[r2SCAN+rVV10] CdZn4S4Te [R3m]: electron effective mass m* = 0.17 mₑ
[PET-OMAD-S+D3(BJ) (machine-learned potential)] AlB2N2P [I-4m2]: Voigt–Reuss–Hill shear modulus = 162.0 GPa, modulus of elasticity (Hill average) = 386.6 GPa, elastic modulus C11 = 435.3 GPa, elastic modulus C12 = 39.10 GPa, elastic modulus C13 = 136.8 GPa, elastic modulus C33 = 400.9 GPa
[r²SCAN] Ba2NbO6Ta [Fm-3m]: longitudinal wave velocity of the polycrystalline aggregate = 6.424 km/s, polycrystalline shear wave velocity = 3.572 km/s, elastic Debye temperature θ_D = 494.0 K
[optB86b-vdW] CoRhRu2 [P2/m]: calculated energy band gap = 0.00 eV